* Sc2Ru [I4/mmm]: DFT-r2SCAN density 5.33 g/cc, energy above the lowest-energy combination of other phases -15 meV atom⁻¹, cohesive energy E_c 5.29 eV/atom, DOS at the Fermi level 0.12 per eV per atom
* Zr3Tc2Al [P4/mmm]: DFT-r2SCAN atomic volume 18.2 Å^3/atom
* Ni7GeC32O32 [R3]: r2SCAN+rVV10 (remark: the magnetic order is undecided) site magnetic moment (max.) 0.17 μ_B, saturation magnetization 0.02 T
* Zn4V2O9 [P21], element: O: DFT-r2SCAN mean screening shift of the O 1s core level 1.25 eV
* Ti3B2 (110) surface [P4/mbm]: DFT-PBEsol γ_surf 2.86 J/m^2
* BaTm2Te4 [Pnma]: DFT-r2SCAN (remark: 4f moments left out) total magnetic moment per atom 0.00 μ_B/atom
* YBiTe3 [R3m]: QSGW theoretical energy gap 1.50 eV
* SrLaCuS3 [Pnma]: DFT-r2SCAN r2SCAN-calculated ε_inf 6.61
* InSiSe3 [P-31m]: the study of doping limits (r2SCAN+rVV10, against HSE06's band edges) depth of the n-type pinning level below the bottom of the conduction band -0.446 eV
* Ba3In2(AsO4)4 [P21/c], (111) surface: DFT-r2SCAN γ_surf 0.77 J/m^2
* RhPd2 [I4/mmm]: DFT-r2SCAN total magnetic moment per atom 0.75 μ_B/atom
* Fe4Ti2O9 [Cc]: DFT-r2SCAN modulus of rigidity (G) 70 GPa, modulus of elasticity 188 GPa